Simulation summary

Within r2SCAN+rVV10, the reaction GaCH3(g) → GaCH3* (adsorption of a growth species) on adsorbate-free AlAs(001)-c(4×4)β (1.28 nm² supercell) (remark: a bond of the slab itself opens) is found to have a shortest bond from the adsorbed Ga to the surface's As of 2.58 Å, a Hirshfeld charge of the adsorbed Ga atom of 0.21 e and a Hirshfeld charge of the adsorbed C atom of -0.23 e.
One impact of a neutral 25 eV Cl atom on bare Si(100), with buckled dimers (p(2×2)) (incident along the normal, on a line that passes 1.79 Å from Si at the top and 0.84 Å from Si 1.4 Å below the top, slab at 0 K) was studied in PBEsol on r2SCAN geometries (remark: not checked against measurements; not converged with the k-mesh; one trajectory, not a mean; too near zero to tell its sign), where its net reaction energy of the Cl impact, relaxed slab with Cl and all ejecta at rest, against the untouched slab and free projectile equals -0.88 eV.
orthorhombic (oIII, Pca2_1) ZrO2 with 1.56% of its oxygen sites left vacant without charge compensation ((001) film at +2% biaxial strain (Zr32O63 cell), homogeneous polar-to-reversed-polar path via tetragonal symmetry) was studied in HSE06 on r2SCAN+rVV10 geometries (remark: not checked against measurements), where its polarisation switching barrier equals 40.5 meV per formula unit.
the reaction Rh(MeCp)(chd)(g) + 12 O2(g) → Rh(s) + 12 CO2(g) + 15/2 H2(g) (chd: 1,3-cyclohexadiene) was studied in RPBE//rev-vdW-DF2 (remark: this method missed its lab check, putting depositions too far uphill), where its ΔE_rxn (electronic) equals -47.02 eV, its ΔG_rxn (200 °C, each gas at 1 bar) equals -51.50 eV, its ΔG_rxn (300 °C, each gas at 1 bar) equals -52.22 eV and its ΔG_rxn (400 °C, each gas at 1 bar) equals -52.97 eV.
the transition state of the gas-phase silylation IrCl3 + SiH2Cl2 → Ir(SiHCl2)Cl2 + HCl (triplet path, step 2 of 2) was studied in ωB97X-D3(BJ), where its imaginary frequency magnitude equals 692 cm⁻¹, its internuclear distance R(Ir–H) of the additional bond between the two reactant fragments equals 1.62 Å, its Ir–H Mayer BO (additional inter-reactant bond) equals 0.54, its Hirshfeld charge of the first reactant fragment equals -0.12 e and its spin density summed over the first reactant's atoms equals 1.96.
A Mo atom (bonded to 6 F, and to O of the surface) of intact adsorbed MoF6 on hydroxylated monoclinic HfO2(001), with 7.6 bridging OH per nm² (coverage 0.95 per nm²) was studied in r2SCAN+rVV10 (remark: at best metastable, as a reacted form is lower), where its distance from Mo to its nearest bonded F neighbour equals 1.84 Å, its largest bond length d(Mo–F) equals 2.11 Å, its Mo–O bond length to the surface equals 1.88 Å and its vertical offset Δz from the highest non-H atom of the pre-adsorption surface equals 1.7 Å.
A Zn atom (bonded to 4 O; 2.37 Å from the defect) at an O vacancy holding two H (charge +2; as one H on metal and a hydroxyl; the missing O was bonded to 2 Ga and 1 Zn; nearest metals Ga at 1.9 Å, Ga at 1.9 Å, Ga at 2.9 Å, Zn at 3.0 Å and Zn at 3.3 Å) in amorphous Ga-Zn oxide (Ga:Zn = 1:2) was studied in DFT (r2SCAN) (remark: such values missed their lab check; a learned potential made the glass), where its ⁶⁷Zn quadrupole coupling C_Q (eQV_zz/h) equals -15.8 MHz and its quadrupolar asymmetry equals 0.58.
Within r2SCAN+rVV10, the reaction Al-O + HCl → Al-Cl + H-O of one molecule with one Al-O bond in glassy Al2SiO5 (transition state, typical 1.75 Å bond, attacked Al [4 O], leaving O [1 Si, 2 Al, 116° and 150° to the bond]) (remark: a learned potential made the glass; the attacked bond doesn't fully break; a higher saddle may lie on the way) is found to have a wavenumber of the imaginary mode with the remaining glass immobilised of 321 cm⁻¹, a leaving-group distance d(Al–O_lg) at the attacked Al of 1.92 Å, a r(Al_attacked–Cl_molecule) of 2.25 Å, a distance between the Cl of the molecule and the transferred H of 1.38 Å and a distance between the leaving-group oxygen and the transferring hydrogen of 1.31 Å.
The band of the antisymmetric N-H stretch of NH2 bonded to Hf (one mode per cell) at the reacting site before the step N-HfCl2(NH2)* + NH3 → N-HfCl(NH2)2* + HCl (earlier: HfCl4 binds at N-H and loses Cl as HCl, then NH3 replaces the grafted group's Cl with NH2, releasing HCl) on β-Si3N4(0001) surface terminated with 6.0 NH2 and 6.0 NH per nm² (cell area 1.5 nm²) was studied in DFT-PBEsol, where its mean bond distance of the stretching bonds equals 1.027 Å.
Within B3LYP-D4/C-PCM, the first transition state in the aqueous cleavage of the In-O bond of In(OH)2(H2O)-OGa(OH)2(H2O) (a cluster model of an oxide of In, Ga, Zn or Sn, such as IGZO or ITO) by H3PO4 (3 further explicit waters, etchant at 1 mol/L, a path on which the metal first binds the new group; at this point: In-O forms) is found to have an imaginary frequency magnitude of 73 cm⁻¹ and an internuclear distance of the nascent In–O bond of 2.575 Å.
Within PBEsol on HSE06 geometries, a calcium-for-aluminum substitution neighboring a silicon-for-aluminum substitution in alpha-aluminum oxide (charge +1, spin 1/2, about C1 symmetry, nucleus: Al with 6 O at 1.80 to 2.01 Å, 2.0 Å from the atom with the most spin) is found to have a ²⁷Al C_Q of -4.29 MHz and a site spin magnetisation (Voronoi-cell integration) of -0.005 electrons.
A Zn atom (bonded to 4 O at 1.96 to 2.05 Å) in a-InZnO (In:Zn = 1:3) (melt-quench model no. 6, without defects) was studied in DFT (r2SCAN) (remark: such values missed their lab check; a learned potential made the glass), where its ⁶⁷Zn quadrupole coupling C_Q (eQV_zz/h) equals 15.5 MHz and its quadrupolar asymmetry equals 0.69.
Within DFT (r2SCAN), N at a vacancy of Cu near Cu on Al's site in CuAl (C2/m) (replacing one 2d Al atom, cell with β = 125°) (remark: probably only metastable against splitting into two defects) is found to have a distance from the N defect atom to the nearest Cu site of the perfect lattice of 1.38 Å.
Within ωB97M-V//r2SCAN+rVV10, the ligand transfer F* + PCl3 → Cl* + PFCl2, which hands Cl to a top Zn atom (originally bonded to 4 F and 1 O) on (10-10) surface of fluorinated wurtzite-type ZnO, 11.9 F atoms/nm² (1.34 nm² surface cell) (remark: not checked against measurements; the product has a lower form; the surface is metastable, as it has a lower form) is found to have a reaction energy from the separated reactants to the separated products of -0.08 eV and an E_des(product) of 0.58 eV.
a substrate-free HfO2 film 6 cation layers thick, cut parallel to the (001) plane of the monoclinic P21/c crystal ((2×1) surface supercell, unpassivated, 1 Ta_Hf + 1 N_O per 53 Å², dopants in the subsurface (second) cation layer) was studied in r2SCAN+rVV10 (remark: not checked against measurements; the k-mesh can miss a band edge), where its E_vac − E_VBM at the surface closest to the dopants equals 7.18 eV, its ionization potential on the side away from the dopants equals 7.40 eV, its dopant-side electron affinity equals 3.21 eV, its surface electron affinity on the side of the slab furthest from the dopant atoms equals 3.44 eV and its computed band gap (counting any surface states) equals 3.96 eV.
Within optB86b-vdW on r2SCAN geometries, vacancy-mediated migration of indium in rhodium aluminide (Pm-3m, #221) (at an Al lattice site with a paired Al vacancy, rich limits bounded by the pure elements or by spontaneously forming vacancies, no competing compounds included) (remark: the same calculation in r2SCAN missed its lab check; diffusion in real samples may be far faster) is found to have an activation energy of diffusion with equilibrium vacancies, Rh-rich of 1.87 eV and an activation energy of diffusion with equilibrium vacancies, Al-rich of 3.60 eV.
an isolated W adatom on Al(111) with 25% Pd in the top layer was studied in DFT-PBEsol (remark: the same calculation in r2SCAN+rVV10 missed its lab check on metal adatoms; a lower site may have been missed; the adatom is metastable, as it's lower once it enters or rearranges the surface; the adatom is partly embedded, or the surface buckles under it; functionals disagree on its spin; the added element's arrangement is assumed), where its adatom binding energy relative to the free atom (negative = bound) equals -5.784 eV.
An O atom (bonded to 3 Ga and 1 Zn at 1.92 to 2.22 Å) in amorphous Ga-Zn oxide (Ga:Zn = 1:1) (defect-free, quenched sample 5) was studied in HSE06 on r2SCAN geometries (remark: such values missed their lab check; a learned potential made the glass), where its C_Q(¹⁷O) equals 3.81 MHz.
The band of the rock of CH3 bonded to N (the highest in wavenumber of 3 such; one mode per cell) at the reacting site after the step SiMe3(NMe2) → SiMe3* + NMe2* on clean W(110) (cell area 1.1 nm²) was studied in r2SCAN+rVV10 (remark: the product may have lower forms), where its share of the assigned vibration in the band equals 75 %.
Vacancy-mediated migration of rhodium in rhenium (P6_3/mmc, #194) (on the Re sublattice, in a pair with one Re vacancy) was studied in DFT (r2SCAN) (remark: this method missed its lab check on differences between solutes), where its E_a for diffusion, equilibrium c_v equals 5.30 eV and its extrinsic diffusion activation energy (fixed vacancy concentration) equals 2.05 eV.
Dissolved Sc in MoSi2 (I4/mmm) (rich limits set by the pure elements or spontaneous vacancies, ignoring other compounds) was studied in PBEsol on r2SCAN geometries (remark: the same calculation in r2SCAN missed its lab check; may not be converged with the cell's size; this route is in doubt), where its equilibrium activation energy Q for diffusion via Mo vacancies in the Mo-rich limit, measured from its lowest-energy site equals 10.95 eV and its equilibrium activation energy Q for diffusion via Mo vacancies in the Si-rich limit, measured from its lowest-energy site equals 7.98 eV.
Within r2SCAN on HSE06 geometries, Ag on Sn's site in rutile SnO2 (P42/mnm) (charge 0, spin 1/2, about C2h symmetry, nucleus: Sn with 6 O at 2.02 to 2.07 Å, 3.21 Å from the atom with the most spin, mean of 2 alike) is found to have a site spin magnetisation (Voronoi-cell integration) of -0.001 electrons.
A Zn atom (bonded to 3 O; to 4 O without the defect; 1.63 Å from the defect) at an O vacancy with one H 2.9 Å away (charge -1; as H on metal; the missing O was bonded to 1 In and 3 Zn; the metals nearest to the vacant site are Zn at 1.5 Å, Zn at 1.6 Å, Zn at 1.9 Å, In at 2.7 Å and In at 2.9 Å) in a-InZnO (In:Zn = 1:2) was studied in DFT (r2SCAN) (remark: not checked against measurements; a learned potential made the glass; metals trap two of the electrons, and in HSE06 such forms are almost never as stable as charge +1; without the cell's charged background, about 0.2 eV higher per unit of positive charge; with the core hole its sign may differ), where its ΔE_B(Zn 1s, initial state) with respect to the pristine-film Zn average equals 0.79 eV and its ΔE_B(Zn 1s, initial state) with respect to the same site in the defect-free cell equals 0.97 eV.
Within harmonic transition-state theory on RPBE//rev-vdW-DF2, Ir(CH2CHCH2)3* → Ir(CH2CHCH2)2* + CH2CHCH2* on NH-precovered Ir(211) (7.7 NH/nm²) (surface cell area 1.82 nm²) (remark: may be too fast, as any rise to the separated fragments isn't counted) is found to have a log10 of the reactive sticking coefficient at 300 °C, neglecting site blocking by the layer of -29.2.
Within DFT (r2SCAN), Nb on Si's site in TaSi2 (P6222) (rich limits set by the pure elements or spontaneous vacancies, ignoring other compounds) (remark: not checked against measurements) is found to have a dissolution energy of Nb from bulk Nb (Ta-rich) of 1.35 eV and a dissolution energy of Nb from bulk Nb (Si-rich) of 2.04 eV.
the gas-phase protolysis SiF4 + PH3 → PH2SiF3 + HF was studied in transition-state theory with Eckart tunneling on PBE0-D3(BJ)//ωB97X-D3(BJ) (remark: the same calculation in ωB97M-V missed its lab check on rates), where its log10 k at 100 °C (high-pressure limit, k in cm³ molecule⁻¹ s⁻¹) equals -42.9, its log10 k at 200 °C (high-pressure limit, k in cm³ molecule⁻¹ s⁻¹) equals -36.6, its log10 k at 300 °C (high-pressure limit, k in cm³ molecule⁻¹ s⁻¹) equals -32.4 and its log10 k at 400 °C (high-pressure limit, k in cm³ molecule⁻¹ s⁻¹) equals -29.4.
t-phase Hf0.75Zr0.25O2 (space group P42/nmc) with 3.12 cation% Si (relaxed lattice parameters and positions (zero stress), one Hf23Zr8SiO64 SQS, no configurational averaging) was studied in DFT (LDA) (remark: the same calculation in r2SCAN+rVV10 missed its lab check; the tetragonal cell is distorted, and is tetragonal only on average), where its ΔE vs. Pca2_1 equals 10.7 meV per formula unit.
Within r2SCAN+rVV10//rev-vdW-DF2, the reaction MoO2(acac)2* → MoO2(CH3C(O)CC(CH3)O)(acac)* + H* on Mo(110) precovered with 5.7 CH3 per nm² (1.75 nm² cell, acac: acetylacetonate) (remark: the same calculation in rev-vdW-DF2 missed its lab check on clean surfaces' barriers) is found to have a transition-state energy relative to the adsorbed reactant of 0.65 eV, an apparent activation barrier, referenced to the gas-phase reactant of -3.69 eV and a transition-state destabilisation relative to the clean surface, both energies referenced to the gas (positive = less stable) of 2.30 eV.
the aqueous conversion of [Co(NH3)4(H2O)2]²⁺ (octahedral, quartet) to [Co(NH3)4(H2O)2]²⁺ (octahedral, doublet) was studied in ωB97M-V/SMD//B3LYP-D4 with 12 explicit outer waters and a learned potential's vibrations (remark: not checked against measurements; unsure by about 10 kJ/mol), where its ΔG° at 25 °C equals 31.0 kJ mol⁻¹.
Within r2SCAN ΔSCF on r2SCAN+rVV10 geometries, an O atom (bonded to H and O, and to Ga of the surface) of intact adsorbed H2O2 on bare GaAs(110) (coverage 0.74 per nm²) (remark: not checked against measurements; at best metastable, as a reacted form is lower) is found to have an O 1s CLS, initial-state component, relative to O bonded to H and O in H2O2(g) of 1.65 eV.
A magnesium-for-silicon substitution neighboring antisite silicon on the carbon sublattice in 4H-silicon carbide (lowest-energy configuration for each charge state) was studied in DD-r2SCAN (remark: not checked against measurements), where its (0/1−) CTL above the VBM equals 1.56 eV, its pressure derivative of the (0/-1) level position above the valence-band maximum equals 14 meV/GPa and its pressure coefficient of E_C − ε(0/-1) equals -11 meV/GPa.
Within TASK on r2SCAN+rVV10 geometries, the TaN/Al0.86B0.14N/TaN stack in short circuit ((0001)-oriented wurtzite film, Ta-terminated (111) electrodes) (rock-salt TaN contacts strained to fit a film 8 cation layers thick, ordered alloy with the less common cation in zigzag chains, single polarization domain) (remark: not checked against measurements; an interface reacted) is found to have an electric field in the film perpendicular to the interfaces (positive in the polarisation direction) of 0.5 MV/cm.